With r²SCAN+rVV10, we obtain for chrisstanleyite Ag2Pd3Se4 a density of 8.22 g/cm³, an energy above competing phases of -21 meV/atom, a cohesive energy of 3.70 eV/atom and a states at Fermi level of 0.08 per eV per atom. With r2SCAN, we obtain for GeNa2O2Te (Cc) a density of 3.65 g/cm³, an energy above competing phases of 68 meV/atom and a cohesive energy of 3.78 eV/atom.